Task: estimate the DFT-PBEsol result for an Au adatom on bare AlN(10-10) (remark: the same calculation in r2SCAN+rVV10 missed its lab check on metal adatoms).
Answer: adsorption energy from the free atom (negative if bound) -2.296 eV

Task: estimate the r²SCAN ΔSCF on r²SCAN+rVV10 geometries result for an O atom (bonded to C, and to Ga of the surface) of intact adsorbed CO2 on amorphous InGaZnO4 with 6.9 OH per nm² (coverage 0.86 per nm²) (remark: its lab check passed, but had no case like this; one small patch, and a learned potential made the glass; the surface is metastable, as it has a lower form; at best metastable, as a reacted form is lower; a bond of the surface opens).
Answer: core-level O 1s binding energy (from the vacuum level of the adsorbate-free surface, calibrated to one measured line) 536.75 eV, core-level O 1s binding-energy shift (relative to the substrate's own line) 2.20 eV, initial-state part of the O 1s shift (relative to the substrate's own line) 0.72 eV and final-state (screening) part of the O 1s shift (relative to the substrate's own line) 1.48 eV

Task: estimate the CCSD(T) with measured sublimation enthalpies and rev-vdW-DF2's formation energy of the solid result for the reaction Ni(CH2CHCH2)Cp(g) + 2/3 Si3H8(g) → NiSi2(s) + CpH(g) + CH3CHCH2(g) + 5/3 H2(g).
Answer: reaction enthalpy at 298 K -2.28 eV

Task: estimate the DFT (r2SCAN) result for O substituting for C at the (111) coherent twin boundary in SiC (silicon carbide) in F-43m (rotation twin, q = 0) (remark: the charge may not stay on the guest).
Answer: Bader charge of O (on the site nearest the fault plane) -1.72 e, distance from O to its nearest atom (on the site nearest the fault plane) 1.857 Å, Bader charge of O (far from the fault) -1.72 e, distance from O to its nearest atom (far from the fault) 1.873 Å and relaxation volume (far from the fault) 0.4 Å³

Q: What does detailed balance with unit sticking on optB88-vdW//rev-vdW-DF2 give for Al(CH3CH(CH2)CH3)2(acac) adsorbed on Al-terminated RuAl(100) (acac: acetylacetonate) (remark: the same calculation in rev-vdW-DF2 missed its lab check on binding energies)?
A: The log10 of the desorption rate constant in s⁻¹ (200 °C) is -12.2, the log10 of the desorption rate constant in s⁻¹ (300 °C) is -6.4 and the log10 of the desorption rate constant in s⁻¹ (400 °C) is -2.3.

Task: estimate the scalar-relativistic PBE0 result for an isolated pair of neutral Br and Ir atoms (lowest electronic state found, relative to the separate atoms) (remark: not checked against measurements; lacks spin-orbit coupling, which matters here).
Answer: interaction energy (1.8 Å apart) 0.953 eV, interaction energy (2 Å apart) -2.114 eV and interaction energy (2.2 Å apart) -3.091 eV

Task: estimate the optB88-vdW//rev-vdW-DF2 result for the reaction Al(CH3)(Cp)* → Al(Cp)* + CH3* on Al-terminated Al3Ta(110) (remark: this method puts whole depositions too far uphill).
Answer: reaction energy (each species adsorbed separately) 0.17 eV

Task: estimate the ωB97X-D3(BJ) result for the silylation channel of the gas-phase Zn(CH3)2 + Si2H6 reaction leading to Zn(SiH3)(CH3) + SiH3CH3.
Answer: activation entropy at 298 K and 1 bar (from separated reactants, singlet path) -152.7 J/(mol K) and zero-point contribution to the activation enthalpy (from separated reactants, singlet path) 8.7 kJ/mol

Task: estimate the HSE06 on r²SCAN geometries result for an In atom (with a share of the trapped electrons; neighbours O at 2.30, 2.31, 2.53 and 2.61 Å; nearest metal In at 2.99 Å; 3.05 Å from the defect) at interstitial H (charge -1; as a hydroxyl; nearest metals Ga at 2.4 Å, In at 2.4 Å, Zn at 2.5 Å, Zn at 2.7 Å and In at 3.1 Å) in amorphous 2:2:1 indium-gallium-zinc oxide (remark: such values missed their lab check, which had only other elements; a learned potential made the glass; metals trap two of the electrons, and in HSE06 such forms are almost never as stable as charge +1; includes a lasting rearrangement of the glass).
Answer: quadrupole coupling C_Q of ¹¹⁵In 175 MHz and field-gradient asymmetry η 0.56

Q: What does rev-vdW-DF2//r²SCAN+rVV10 give for the reaction Ru(tmm)(CO)3 → Ru(tmm)(CO)2* + CO (Ru(tmm)(CO)3 = tricarbonyl(trimethylenemethane)ruthenium) at a full inhibitor layer of aniline (bound by aniline → C6H6N* + H*; 1.4 per nm²), less one molecule per cell, on dehydrated surface of amorphous SiO2 bearing strained, exposed Si centers and 1.4 free OH groups per square nanometer (1.45 nm² of surface per supercell) (remark: not checked against measurements; one patch of a glass that a learned potential made; the slab has a lower form)?
A: The reaction energy (from the separated reactants to the adsorbed products) is 0.55 eV and the reaction energy (from the separated reactants to the separated products) is 0.70 eV.

Task: estimate the LAK on r²SCAN geometries result for an O atom (bonded to 1 In, 1 Ga and 1 Zn at 1.82 to 2.13 Å) in amorphous 2:3:1 indium-gallium-zinc oxide (melt-quench model no. 2, without defects) (remark: such values missed their lab check; a learned potential made the glass).
Answer: quadrupole coupling C_Q of ¹⁷O 3.73 MHz

Task: estimate the RPBE//rev-vdW-DF2 result for Mo(CO)(NO) adsorbed on the Mo (111) facet (remark: the same calculation in rev-vdW-DF2 missed its lab check; some starts fell apart, so it may be short-lived).
Answer: formation energy (against Mo(s), CH4(g), H2O(g), NH3(g) and H2(g)) 2.73 eV

Q: What does RPBE-D3//r²SCAN+rVV10 give for Si(OEt)4 adsorbed on bare α-Al2O3(0001) (coverage 0.73 per nm², intact) (remark: not checked against measurements)?
A: The adsorption energy (negative if bound) is -2.19 eV.

Q: What does optB88-vdW//r²SCAN+rVV10 give for tricarbonyl(trimethylenemethane)ruthenium adsorbed on a full inhibitor layer of acetylacetone (enol) (bound by Hacac + OH* → C5H7O2* + H2O; 2.8 per nm²) on Cu2O(100) surface bearing 5.6 bridging OH groups per nm², representing the native oxide of copper (1.43 nm² of surface per supercell) (remark: not checked against measurements)?
A: The molecular adsorption energy (negative if bound) is -0.56 eV.

Task: estimate the RPBE//rev-vdW-DF2 result for CH3OH* dissociation to CH3O* + H* on the TiN(100) surface exposing both N and Ti (remark: not checked against measurements).
Answer: reaction energy (each species adsorbed separately) -0.29 eV

Q: What does PBE0-D3(BJ)//ωB97X-D3(BJ) give for the gas-phase ligand exchange NbH3Cp2 + SiH3N(CH3)2 → NbH2(N(CH3)2)Cp2 + SiH4 (remark: not checked against measurements)?
A: The reaction enthalpy at 298 K is 75.9 kJ/mol.